First-principles data

- W at the Σ11 (332)[1-10] symmetric tilt grain boundary in bcc Mo, substituting for Mo 0.7 Å from the boundary plane, one solute atom per 0.93 nm²: r2SCAN (remark: this method missed its lab check) segregation energy from a substitutional site in bulk Mo (negative if bound) 0.14 eV